DFT results

Compound  Space group  System  Method  Remark  Formation energy E_f [eV]
GaB4P5  Cm  neutral Ga on the P site (site 1 of 5), 30-atom supercell, elemental reference states  MACE-MPA-0 (machine-learned potential)  -  1.6
Ge5SiN8  I-4  neutral N vacancy (next to 3 Ge), 28-atom cell, from the pure elements  DFT-PBEsol  doubtful  2.5